Calculated properties

formula & space group & case & theory & remark & activation energy for Zr-vacancy-mediated diffusion at equilibrium under Zr-rich conditions, referenced to the most stable site [eV] & B-rich equilibrium activation enthalpy of diffusion via V_Zr, with its most stable site as the zero of energy [eV] \\
\hline
hexagonal zirconium boride & P6/mmm, no. 191 & gold impurity atoms dissolved, Δμ$_{i}$ ≤ 0 and vacancy E$_{f}$ ≥ 0 as the only bounds on the rich limits, no limits from other compounds & optB86b-vdW on r2SCAN geometries & the same calculation in r2SCAN missed its lab check; may not be converged with the cell's size; this route is in doubt & 12.84 & 6.42 \\